Si32C16O48H32 supercell representing OSG (SiCOH) with one CH2 bridge per three oxygen bridges, one CO molecule by PBE0-D3(BJ) on r2SCAN+rVV10 geometries (remark: not checked against measurements; the glass is a bond-switching model; in some cells the top is approximate, as no saddle converged) -> gas permeation barrier, taken as the maximum insertion energy along the easiest path through the glass with respect to the free gas (median of 5 supercells) 0.51 eV, median diffusion activation energy ED (5 cells, maximum along the most favourable pathway through the glass, measured from the most stable site) 0.83 eV
H-free amorphous silicon oxycarbide with 9 at.% C (Si42C10O64 model), one NO molecule, at the bottleneck of one simulation cell, within a ring of 9 Si and 9 O, centered 2.42 Å from the nearest atom of the unperturbed glass, shortest contact N···O 2.52 Å by PBE0-D3(BJ) on r2SCAN+rVV10 geometries (remark: not checked against measurements; the glass is a bond-switching model; the search can miss sites where the gas takes an electron or reacts) -> permeation energy barrier ΔE_perm (top of the easiest pathway through the glass, with the free gas as zero) 0.16 eV, migration barrier from the lowest-energy site to the highest saddle point on the most favorable path through the glass 0.44 eV
non-crystalline SiC hydrogenated to 42 at.% H (cell formula Si40C44H60), one Ne atom, one cell's bottleneck, 12 Si/12 C ring, center 1.52 Å from nearest undisplaced glass atom, min. contact Ne–H 1.95 Å by PBE0-D3(BJ) on r2SCAN+rVV10 geometries (remark: not checked against measurements; the glass is a bond-switching model) -> permeation energy barrier ΔE_perm (top of the easiest pathway through the glass, with the free gas as zero) 1.04 eV, migration barrier from the lowest-energy site to the highest saddle point on the most favorable path through the glass 0.97 eV
Si4O5N2 glass, one CO2 molecule, bottleneck geometry for a single cell: centre to nearest atom of the empty glass 1.88 Å, ring composition 8 Si, 3 N and 5 O, shortest guest–glass separation C···O 2.39 Å by r2SCAN on r2SCAN+rVV10 geometries (remark: not checked against measurements; a learned potential made the glass; for the intact gas, which may also react with the glass) -> permeation energy barrier ΔE_perm (top of the easiest pathway through the glass, with the free gas as zero) 1.40 eV, migration barrier from the lowest-energy site to the highest saddle point on the most favorable path through the glass 1.36 eV
amorphous carbon-doped silicon oxide (SiCOH) with a methyl/Si molar ratio of unity (represented by Si22C22O33H66), one He atom by r2SCAN+rVV10 (remark: not checked against measurements; the glass is a bond-switching model; in some cells the top is approximate, as no saddle converged) -> gas permeation barrier, taken as the maximum insertion energy along the easiest path through the glass with respect to the free gas (median of 5 supercells) 0.18 eV, permeation barrier including zero-point energy, from the gas phase to the top of the easiest path through the glass (median over 5 cells) 0.22 eV, median diffusion activation energy ED (5 cells, maximum along the most favourable pathway through the glass, measured from the most stable site) 0.21 eV, activation energy for diffusion with ZPE correction (peak of the most favourable route through the glass, measured from the lowest-energy site, median across 5 cells) 0.23 eV
fluorosilicate glass (SiOF) with 7% F (modelled as Si36F8O68), one HCl molecule, at one cell's bottleneck, in a ring of 11 Si and 11 O atoms, centred 2.2 Å from the nearest atom of the undisturbed glass, closest contact H to F 2.31 Å by PBE0-D3(BJ) on r2SCAN+rVV10 geometries (remark: not checked against measurements; the glass is a bond-switching model) -> permeation energy barrier ΔE_perm (top of the easiest pathway through the glass, with the free gas as zero) 0.68 eV, migration barrier from the lowest-energy site to the highest saddle point on the most favorable path through the glass 1.06 eV
non-crystalline SiO2 with 1 mol of OH per 6 mol of Si (simulation cell Si36O75H6), one CH4 molecule, at the bottleneck of one simulation cell, within a ring of 7 Si and 7 O, centered 2.1 Å from the nearest atom of the unperturbed glass, shortest contact H···O 2.04 Å by r2SCAN+rVV10 (remark: not checked against measurements; the glass is a bond-switching model; counted from a lower form of the glass; a lower path may be missing) -> permeation energy barrier ΔE_perm (top of the easiest pathway through the glass, with the free gas as zero) 1.70 eV, migration barrier from the lowest-energy site to the highest saddle point on the most favorable path through the glass 1.99 eV, ΔZPE (permeation barrier) 0.16 eV
organosilicate glass (SiCOH) with one methyl group to three Si (modelled as Si30C10O55H30), one Cl2 molecule, at one cell's bottleneck, centred 1.52 Å from the nearest atom of the undisturbed glass, closest contact Cl to H 2.46 Å by rev-vdW-DF2 on r2SCAN+rVV10 geometries (remark: not checked against measurements; the glass is a bond-switching model; a lower path may be missing) -> permeation energy barrier ΔE_perm (top of the easiest pathway through the glass, with the free gas as zero) 0.52 eV, migration barrier from the lowest-energy site to the highest saddle point on the most favorable path through the glass 0.98 eV
SiN:H (amorphous, H content 20 at.%, model Si44N62H26), one NO molecule, closest guest–host pair N···Si at 1.99 Å, in one cell's bottleneck centred 0.99 Å from the nearest atom of the glass without the guest by rev-vdW-DF2 on r2SCAN+rVV10 geometries (remark: not checked against measurements; the glass is a bond-switching model; the search can miss sites where the gas takes an electron or reacts; for the intact gas, which may also react with the glass; the gas reacts beyond the saddle; the gas is partly an ion, which semilocal DFT favours; some of the gas's spin passes to the glass) -> permeation energy barrier ΔE_perm (top of the easiest pathway through the glass, with the free gas as zero) 3.68 eV, migration barrier from the lowest-energy site to the highest saddle point on the most favorable path through the glass 3.67 eV
a-Si:H supercell of composition H12Si108 (hydrogen atomic fraction 10%), one triplet O2 molecule by r2SCAN+rVV10 (remark: not checked against measurements; a learned potential made the glass; the search can miss sites where the gas takes an electron or reacts; for the intact gas, which may also react with the glass; may be too low, as a cell with no path isn't counted; in some cells the gas reacts beyond the saddle, or another electronic state may be lower) -> barrier to permeation (highest point of the easiest path through the glass, relative to the free gas, median from one cell) 1.21 eV, barrier to permeation with zero-point energy (highest point of the easiest path through the glass, relative to the free gas, median from one cell) 1.23 eV, barrier to diffusion (highest point of the easiest path through the glass, relative to the lowest site, median from one cell) 1.25 eV, barrier to diffusion with zero-point energy (highest point of the easiest path through the glass, relative to the lowest site, median from one cell) 1.26 eV
amorphous SiO2 of low density, one Xe atom, at one cell's bottleneck, in a ring of 9 Si and 9 O atoms, centred 2.56 Å from the nearest atom of the undisturbed glass, closest contact Xe to O 2.98 Å by rev-vdW-DF2 on r2SCAN+rVV10 geometries (remark: not checked against measurements; the glass is a bond-switching model) -> permeation energy barrier ΔE_perm (top of the easiest pathway through the glass, with the free gas as zero) 0.50 eV, migration barrier from the lowest-energy site to the highest saddle point on the most favorable path through the glass 0.83 eV
hydrogenated amorphous silicon carbon nitride (SiCN:H) with 39 at.% H (model composition Si36N22C28H54), one Xe atom, bottleneck ring of one model cell (12 Si, 5 C, 7 N), center-to-nearest-atom distance 1.47 Å in the undisturbed glass, minimum contact distance 2.54 Å (Xe···H) by rev-vdW-DF2 on r2SCAN+rVV10 geometries (remark: not checked against measurements; the glass is a bond-switching model) -> permeation energy barrier ΔE_perm (top of the easiest pathway through the glass, with the free gas as zero) 3.04 eV, migration barrier from the lowest-energy site to the highest saddle point on the most favorable path through the glass 3.43 eV